Simulation summary

| formula | symmetry | case | functional | remark | result |
|---|---|---|---|---|---|
| Au$_{3}$VSe$_{4}$ | P$\bar{4}$3m | +1.5% biaxial strain in the (110) plane | PET-MAD-S 1.6 (machine-learned potential) | - | lowest optical phonon frequency at Γ (imaginary shown as negative) 19.76 cm⁻¹ |
| YNi$_{2}$Si$_{2}$ | I4/mmm | - | PET-OMat-S (machine-learned potential) | - | lowest optical phonon frequency at Γ (imaginary shown as negative) 141.3 cm⁻¹ |
| ordered LaAl$_{0.25}$Ga$_{0.75}$ | Cm | -1% biaxial strain in the (001) plane | r²SCAN | - | lowest optical phonon frequency at Γ (imaginary shown as negative) 68.48 cm⁻¹ |
| BaMgRh2N2 | P4/mmm | - | GGA-PBEsol | - | lowest optical phonon frequency at Γ (imaginary shown as negative) -102.7 cm⁻¹ |
| LiVI$_{3}$ | P6$_{3}$/mmc | - | MACE-MPA-0 (machine-learned potential) | not the ground state | lowest optical phonon frequency at Γ (imaginary shown as negative) -214.6 cm⁻¹ |
| Zn4Se3Te | R3m | - | GGA-PBEsol | - | lowest optical phonon frequency at Γ (imaginary shown as negative) 37.02 cm⁻¹ |
| Zr$_{2}$S$_{2}$SeTe | P3m1 | +1% biaxial strain in the (0001) plane | r2SCAN+D3(BJ) | - | lowest optical phonon frequency at Γ (imaginary shown as negative) 25.84 cm⁻¹ |
| Ga$_{5}$P$_{2}$As$_{2}$Sb | R3m | -0.5% biaxial strain in the (10-10) plane | r²SCAN | - | lowest optical phonon frequency at Γ (imaginary shown as negative) 40.34 cm⁻¹ |
| Ca$_{3}$Cd$_{2}$As$_{4}$ | C2/m | - | GGA-PBEsol | - | lowest optical phonon frequency at Γ (imaginary shown as negative) 61.66 cm⁻¹ |
| Mg$_{2}$Cd$_{3}$S$_{2}$Te$_{3}$ | Imm2 | - | PET-MAD-S 1.6+D3(BJ) (machine-learned potential) | - | lowest optical phonon frequency at Γ (imaginary shown as negative) 31.77 cm⁻¹ |
| Hg$_{3}$ZnS$_{3}$Te | R3m | - | Stillinger-Weber (force field) | - | lowest optical phonon frequency at Γ (imaginary shown as negative) 66.80 cm⁻¹ |
| MgBeGe$_{2}$P$_{4}$ | I$\bar{4}$ | +2% biaxial strain in the (110) plane | PET-OMAD-S (machine-learned potential) | - | lowest optical phonon frequency at Γ (imaginary shown as negative) 112.7 cm⁻¹ |
| CoVO3 | R-3 | - | r²SCAN | - | lowest optical phonon frequency at Γ (imaginary shown as negative) -1087 cm⁻¹ |
| Nb$_{4}$GaC$_{2}$P | P$\bar{6}$m2 | - | GGA-PBEsol | - | lowest optical phonon frequency at Γ (imaginary shown as negative) 106.8 cm⁻¹; basal-plane resistivity due to electron-phonon scattering at 300 K 17.74 micro-ohm cm; ρ$_{ph}$(300 K) along c 64.50 micro-ohm cm; EPC constant λ 0.410; average distance an electron travels between collisions at 300 K 6.546 nm |
| TiNbC2 | R3m | - | r²SCAN | - | lowest optical phonon frequency at Γ (imaginary shown as negative) 187.4 cm⁻¹ |
| cubic boron monophosphide | - | -1.6% uniaxial strain along [001] | optB88-vdW | - | lowest optical phonon frequency at Γ (imaginary shown as negative) 812.9 cm⁻¹ |
| SrAg2GeS4 | I222 | - | LDA | - | lowest optical phonon frequency at Γ (imaginary shown as negative) 46.49 cm⁻¹ |
| Si3Sb4 | P63/m | - | GGA-PBEsol | - | lowest optical phonon frequency at Γ (imaginary shown as negative) -95.64 cm⁻¹ |
| Sc$_{3}$CuO | Pm$\bar{3}$m | - | HSE | - | lowest optical phonon frequency at Γ (imaginary shown as negative) 116.7 cm⁻¹ |
| Y$_{6}$TeS$_{12}$ | R$\bar{3}$ | - | r²SCAN | - | lowest optical phonon frequency at Γ (imaginary shown as negative) 74.88 cm⁻¹ |
| InGa3N4 | R3m | +0.75% shear strain between [1-100] and [11-20] | r²SCAN | - | lowest optical phonon frequency at Γ (imaginary shown as negative) 76.05 cm⁻¹ |
| Na2PbBr4 | Cmmm | - | MACE-MPA-0 (machine-learned potential) | - | lowest optical phonon frequency at Γ (imaginary shown as negative) 35.59 cm⁻¹ |
| LaFeCoP$_{2}$ | I$\bar{4}$m2 | - | HSE | - | lowest optical phonon frequency at Γ (imaginary shown as negative) 128.5 cm⁻¹ |
| C15 NbCo$_{2}$ | - | - | HSE12s | - | lowest optical phonon frequency at Γ (imaginary shown as negative) 91.83 cm⁻¹ |